PET-OMAD-S (machine-learned potential) predicts that beta-moly disilicide(11-20) surface (3.8 Å thick film) has a surface energy γ of 2.43 J/m2. DFT-PBE gives FeSi-type AuBe(001) surface (4.7 Å thick film) (remark: doubtful: it includes the strain energy of another functional's geometry) a surface energy γ of 1.33 J/m2. DFT-PBEsol predicts that Ge4HfSn2SiO16 (space group #1) has a mass density of 4.160 g/cc, a mean NN distance of 1.764 angstrom, a lattice parameter a of 5.155 angstrom, a unit cell dimension b of 7.565 angstrom, a length of lattice vector c of 10.14 angstrom and a mean bond length at the Si site for 4-fold coordination of 1.635 angstrom. DFT-r2SCAN predicts that a Ge-on-Al substitution in sodium aluminum silicide NaAlSi (space group #129) (site fraction 1/8) has a lattice parameter a of 4.130 angstrom, a length of lattice vector c of 7.271 angstrom, an average distance from the dopant site to its 4 nearest neighbors of 2.563 angstrom and a volumetric strain based on volume per atom of 0.708 %. WC gives a 2D form of SnPb3TeSSe2 (remark: doubtful: it includes the strain energy of another functional's geometry) an alloy formation energy referenced to the corresponding SnPb3S2Se2 and SnPb3Te2Se2 sheets of -8.998 meV per atom. DFT (LDA) gives the (110) surface of SnSeS (space group Imma) (8.1 Å film) a theoretical lowest direct bandgap of 0.505 eV. DFT-PBE predicts that a Fe-on-Ti substitution in rhombohedral barium titanium oxide (site fraction 1/7) (remark: doubtful) has a ΔE_sub of 6.58 eV. DFT-PBEsol gives H4MnO2BrCl (space group #8) (remark: not the ground state) a heat of formation of -1.04 eV/atom. DFT-r2SCAN predicts that GaAlPSb(11-20) surface (space group #156) (8.3 Å thick film) (remark: doubtful: it includes the strain energy of another functional's geometry) has a surface energy γ of 0.49 J/m2. DFT-r2SCAN gives Ag substituting for Bi in LiBi (space group P4/mmm) (1 in 16) a DOS near E_F (about ±0.4 eV) of 0.317 states/eV per atom. DFT-PBEsol predicts that Nb substituting for Ta in a sheet of TaSe2 (1 in 12) has a DOS near E_F (about ±0.4 eV) of 0.457 states/eV per atom. DFT-PBE predicts that the tantalum niobium carbide TaNbC2 (space group #187) has an elastic stiffness constant C13 of 129.7 GPa, an elastic stiffness constant C33 of 718.7 GPa and an elastic stiffness constant C44 of 59.55 GPa. DFT-PBE predicts that the yttrium aluminum indium nitride YAl2InN4 (space group #65) has an atomic volume of 11.6 Å³ per atom. DFT-PBEsol gives GaAlSbBi(11-20) surface (space group #160) (4.5 Å thick film) a theoretical bandgap of 0.99 eV. SevenNet-l3i5 (machine-learned potential) gives the niobium vanadium carbide NbVC (space group #156) an atomic volume of 12.8 Å³ per atom. DFT-PBE predicts that the (001) face of cobalt nickel arsenide CoNiAs2 (space group #58) (3.6 Å thick film) has a mean NN distance of 2.332 angstrom, a distance between the top and bottom atomic planes of the slab of 2.405 angstrom and a minimum distance between any two atoms of 2.332 angstrom. DFT-r2SCAN predicts that rock-salt magnesium sulphide (space group #225) has a theoretical lowest direct bandgap of 4.665 eV. DFT (LDA) gives the (110) face of hafnium titanium nitride HfTiN2 (space group #123) (8.7 Å thick film) a mean NN distance of 2.074 angstrom, a distance between the top and bottom atomic planes of the slab of 6.626 angstrom and a minimum distance between any two atoms of 1.949 angstrom. DFT-PBE predicts that Fe2CoNi (space group P4/mmm) has a heat of formation of 0.01 eV/atom. DFT-PBEsol gives neutral H in an interstitial position in cesium silver bismuth fluoride Cs2AgBiF6 (space group #225) (30-atom supercell, elemental reference states) a defect formation energy of 1.49 eV. SevenNet-l3i5 (machine-learned potential) predicts that a C-on-N substitution in Zr2AlN MAX phase (site fraction 1/8) has a ΔE_sub of 1.52 eV. In the lab, SiO2 (phase not stated) shows an electron affinity of 0.9 eV. HSE06@PBE gives alpha-cristobalite silicon dioxide(001) surface (space group #92) (5.2 Å thick film) a conduction band minimum below the vacuum level of 3.69 eV. DFT-PBE gives a neutral La vacancy in LaYAl2O6 (space group R32) (40-atom cell) a mean outward displacement of first-shell atoms from the defect site of 0.070 angstrom and a maximum host-atom displacement of 0.096 angstrom. revPBE predicts that a neutral Ge vacancy (next to 1 Ge and 3 Sn) in tin germanide SnGe (space group #11) (cell size N_atoms = 24) has a DOS near E_F (about ±0.4 eV) of 0.309 states/eV per atom. DFT-PBE gives the (100) face of Ag2CuSn intermetallic (space group #59) (9.4 Å thick film) a theoretical bandgap of 0.00 eV. DFT-PBE gives Ge2Si3(100) surface (space group #12) (11.4 Å film with H-terminated surfaces) a theoretical lowest direct bandgap of 1.067 eV. DFT-r2SCAN predicts that the (11-20) face of niobium molybdenum nitride NbMoN2 (space group #187) (4.3 Å thick film) has a surface energy γ of 2.57 J/m2. r²SCAN+D3(BJ)-ATM gives Ti3F6Br2Cl4 (space group #12) an atomic volume of 23.3 Å³ per atom. DFT (LDA) predicts that a sheet of MgSn3O4 (space group Pmm2) (1 layer) (remark: doubtful) has a conduction band minimum below the vacuum level of 3.01 eV. DFT-PBEsol predicts that a sheet of Mn2AsPS6 has a theoretical bandgap of 0.20 eV. DFT-PBEsol predicts that a 2D form of Hf2Zr2Se3S5 (remark: doubtful: it includes the strain energy of another functional's geometry) has an alloy formation energy referenced to the corresponding HfZrSe4 and HfZrS4 sheets of 1.054 meV per atom. SCAN predicts that I substituting for Se (next to 1 Bi and 2 Sb) in a sheet of BiSbSe2Te (1 in 8) (remark: doubtful) has a workfunction of 4.67 eV.